Calculated properties

LDA run on NbCa2N3 in C2/c, no. 15, (001) slab, 10.5-Å-thick slab finished: valence band maximum below the vacuum level = 3.40 eV
GGA-PBEsol run on Al2La6NO in Fm-3m, no. 225, Zn on the Al site (Zn_{Al}), 1 in every 8 substituted finished: mean density of states in a window of roughly ±0.4 eV centred on EF = 0.629 states/eV per atom
GGA-PBEsol run on Co3Zr2Si4 in Cmce, no. 64, (110) slab, 4.8-Å-thick slab finished: calculated VBM–CBM gap = 0.00 eV
r²SCAN run on PdTa in P4/nmm, no. 129, (100) slab, 8.2-Å-thick slab finished: average nearest-neighbour interatomic distance = 2.669 Å, film thickness measured between the outermost atomic centers = 6.537 Å, min. internuclear distance = 2.636 Å